Simulation summary

Task: estimate the PBEsol (partly with r2SCAN force constants) + T-matrix and Boltzmann transport result for substitutional La on the Si site in β-carborundum (q = -1, n_def = 1 × 10²⁰ cm⁻³, no scattering by free carriers) (remark: the same calculation in r2SCAN missed its lab check on dopants that give free carriers; the defect's scattering is probably a little low; from a small supercell, whose images affect the defect strongly).
Answer: mean phonon-defect scattering rate from the force-constant change alone (2 THz) 0.87 ns⁻¹, mean phonon-defect scattering rate from the force-constant change alone (3 THz) 6.3 ns⁻¹, mean phonon-defect scattering rate from the force-constant change alone (4 THz) 43 ns⁻¹, mean phonon-defect scattering rate from the force-constant change alone (6 THz) 290 ns⁻¹, mean phonon-defect scattering rate from the force-constant change alone (8 THz) 130 ns⁻¹ and mean phonon-defect scattering rate from the force-constant change alone (12 THz) 47 ns⁻¹